First-principles data

[DD-PBE0 on HSE06 geometries] w-AlN, complex formed by an O dopant on a N site and a Mg dopant on an Al site (O_N–Mg_Al), charge +1, spin 1/2, about Cs symmetry, nucleus: Al with 4 N at 1.87 to 1.91 Å, 1.91 Å from the atom with the most spin (remark: the isotropic part lacks core polarization): isotropic hyperfine parameter a for ²⁷Al = -26.3 MHz, ²⁷Al anisotropic hyperfine constant b (A∥ = a + 2b) = 1.48 MHz
[HSE06] α-Al₂O₃ (R3̄c, rhombohedral), Ir dopant on an Al site (Ir_Al), charge +3, spin 3/2, about C3 symmetry, nucleus: Al with 6 O at 1.78 to 2.12 Å, 2.92 Å from the atom with the most spin, mean of 3 alike (remark: the isotropic part lacks core polarization): isotropic hyperfine parameter a for ²⁷Al = 2.08 MHz, ²⁷Al anisotropic hyperfine constant b (A∥ = a + 2b) = 0.94 MHz